Simulation summary

The initial uptake of (tert-butylimido)tris(dimethylamido)tantalum after the inhibitor (dimethylamino)trimethylsilane (100 Pa; a full layer wherever it stays) on bare W(110) vs. amorphous Si₃N₄, NH₂ and NH densities 4.3 and 4.3 nm⁻² (under 10 Pa of precursor) was studied in transition-state theory on r2SCAN+rVV10 (no better than guessing on published processes) (remark: this method missed its lab check on sticking probabilities; first steps on ideal surfaces, not a film's selectivity; one patch of a glass that a learned potential made; the slab has a lower form; this approach missed its lab check on selectivity; uptake on W(110) is rough), where its log10 of the ratio of the uptake rate on W(110) to that on Si₃N₄ at 150 °C equals -15.6, its log10 of the ratio of the uptake rate on W(110) to that on Si₃N₄ at 250 °C equals -13.1 and its log10 of the ratio of the uptake rate on W(110) to that on Si₃N₄ at 350 °C equals -11.4.